DFT results

the reaction Co(iPr-dad)2* → Co(CH3CH(CH3)NCHCNCH(CH3)CH3)(iPr-dad)* + H* on Si-terminated CoSi2(111) precovered with 6.1 H per nm², 1.49 nm² cell, iPr-dad: 1,4-diisopropyl-1,4-diazabutadiene
functional: r2SCAN+rVV10//rev-vdW-DF2
remark: the same calculation in rev-vdW-DF2 missed its lab check on clean surfaces' barriers
activation energy from the adsorbed reactant: 1.50 eV
transition-state destabilization relative to the clean surface, both energies referenced to the gas (positive = less stable): 0.67 eV

Si(110), with one H on each top Si atom, after adsorbing 3.2 HCl per nm², reaction HCl(g) → HCl(surface, split or whole), 1.25 nm² cell
functional: HSE06//r2SCAN+rVV10
remark: r2SCAN+rVV10 missed its lab check on metals; a rebuilt layer, which a real surface needn't reach
avg. reaction energy, zero to current coverage: -0.53 eV
mean energy of reaction for raising the coverage from 2.4 per nm² to this value: -0.55 eV

alpha-quartz SiO2 (P3221), B on Si's site next to S on O's site, charge 0, spin 1/2, about C1 symmetry, nucleus: O with 2 Si at 1.61 Å, 3.19 Å from the atom with the most spin
functional: PBEsol on HSE06 geometries
isotropic part of the ¹⁷O hyperfine tensor: -6.34 MHz
A_dip(¹⁷O) (A∥ = A_iso + 2A_dip): -2.53 MHz
eQV_zz/h at the ¹⁷O nucleus: -5.21 MHz
atomic spin population (Voronoi partitioning): 0.019 electrons

hydroxylated Al2O3(0001) of the α phase, with 15.3 bridging OH groups per nm², reaction O-H* + ZrI4 → O-ZrI3* + HI (first ligand exchange), simulation box cross-sectional area: 1.37 nm2
functional: transition-state theory on RPBE//r2SCAN+rVV10
remark: r2SCAN+rVV10 missed its lab check on barriers; a higher saddle may lie on the way; a lower path may exist
base-10 logarithm of the forward reaction rate constant (s⁻¹) from the adsorbed complex at 100 °C: -6.0
base-10 logarithm of the forward reaction rate constant (s⁻¹) from the adsorbed complex at 200 °C: -1.9
base-10 logarithm of the forward reaction rate constant (s⁻¹) from the adsorbed complex at 300 °C: 0.7
base-10 logarithm of the forward reaction rate constant (s⁻¹) from the adsorbed complex at 400 °C: 2.6

molybdenum phosphide (P-6m2), vacancy-mediated migration of In, on the P sublattice, in a pair with one P vacancy
functional: optB86b-vdW on r2SCAN geometries
remark: not checked against measurements
binding energy of the solute–vacancy pair (positive values mean binding): 0.07 eV

reaction H2* → 2 H* on Ni/Si-terminated NiSi(010) (axes b < a < c)
functional: rev-vdW-DF2
remark: not checked against measurements
energy change of the surface reaction, each species adsorbed on its own: -0.80 eV

bare (111)-oriented platinum surface, surface Pt atom (bonded to 9 Pt, and to Si of the adsorbate; 0.2 Å above the adsorbate-free surface's top heavy atom) beside reacted SiMe3(NHSiMe3) (split into C5H16NSi2 (on Pt) and CH3 (on Pt)), adsorbed at a surface density of 0.94 × 10¹⁴ per cm²
functional: RPBE ΔSCF on r2SCAN+rVV10 geometries
remark: its lab check passed, but had no case like this; other products may be lower
binding energy of the Pt 4f7/2 photoemission line (zero at the Fermi level, calibrated using one measured line): 71.41 eV
ΔE_B(Pt 4f7/2) relative to the substrate line: 0.35 eV

4H-SiC (P63mc), B on Si's site next to Be on Si's site, in its lowest form at each charge
functional: DD-r2SCAN
remark: not checked against measurements
relaxation volume for q = -1, E_F at the VBM: -5.5 Å3
ΔV_rel (q = -1, E_F = E_C): -5.9 Å3
strain derivative of the defect formation energy, dE_f/dε, for biaxial tension in the (001) plane, q = -1, E_F at the VBM: 196 meV/%
lowest slope of formation energy vs. tensile strain among defect orientations, uniaxial stress along [100], charge -1, Fermi level at the valence band maximum: 49 meV/%
upper limit over orientations of the formation energy vs. tensile strain slope, uniaxial stress along [100], charge -1, Fermi energy at the valence band edge: 107 meV/%

O/Ru(0001) at θ = 1/4 ML, hcp hollow sites, (2×2), band of the bend of CH bonded to two C and Ru (the 2nd highest in wavenumber of 5 such; 2 modes per cell) at the reacting site after the step RuCp2 → C10H9Ru* + H* (RuCp2 dissociates at a C-H bond of a ring), computational cell 1.0 nm² in area
functional: rev-vdW-DF2
remark: such values missed their lab check in r2SCAN+rVV10; the product may have lower forms
harmonic freq. (intensity-weighted avg.): 1231 cm⁻¹

sinoite (disilicon dinitride oxide), B_Si-C_N complex, lowest-energy configuration for each charge state
functional: HSE06 hybrid DFT
remark: the pair may not be bound; its two charges lie on unlike sites or axes; not checked against measurements
(-/2-) level relative to the valence band maximum: 4.08 eV
pressure coefficient of the (-1/-2) transition level relative to the valence band maximum: 20 meV/GPa
pressure coefficient of E_C − ε(-1/-2): 38 meV/GPa

amorphous LaAlO3 network, one N2 molecule
functional: PBE0-D3(BJ) on r2SCAN+rVV10 geometries
remark: not checked against measurements; a learned potential made the glass; in some cells counted from a lower form of the glass
incorporation energy at the lowest-energy site (relative to the isolated gas species, negative if bound, median of 5 supercells): 0.63 eV

diamond-cubic germanium (Fd-3m), Al_Ge-In_Ge complex, μ_tot(q = 0) = 0 μB, μ_tot(q = -1) = 1 μB
functional: HISS
remark: the pair isn't bound at some charges; such values missed their lab check
0 K emission peak width (FWHM) for capture of a CBM electron by the 0 charge state: 0.17 eV